In₂Ga₄SeS₅ (Cm, No. 8) by PBE+D3(BJ) → cell volume per atom 23.7 Å3/atom
ZrTiSi2O8 (P1) by RPBE (remark: doubtful: it includes the strain energy of another functional's geometry) → ΔE_mix vs. C2 TiSiO₄ and C2 ZrSiO₄ -4.569 meV per atom